First-principles data

compound	space group	method	⟨ω_ph⟩ (HSE06) [cm^-1]	zero-point vibrational energy calculated with HSE06 [meV atom⁻¹]	lowest phonon frequency at cell-doubling wavevectors (HSE06, negative if imaginary) [cm^-1]	highest phonon frequency calculated with HSE06 [cm^-1]
Sr2TmTaO6	P21/c	harmonic phonons in HSE06 (as a correction to r2SCAN's)	299	55.6	59	821